Simulation summary

Q: What does DFT-r2SCAN give for interstitial H in amorphous InGaZnO4 of low density (4.75 g/cm³) (charge +1, as a hydroxyl whose O is bonded to Zn at 2.05 Å, In at 2.21 Å, In at 2.37 Å, with the next O 2.0 Å from H) (remark: a learned potential made the glass; this method's wavenumbers just missed their lab check)?
A: The harmonic O-H stretching frequency is 3433 cm-1, the bond length d(O-H) is 0.981 Å and the net Bader charge of H is 0.59 e.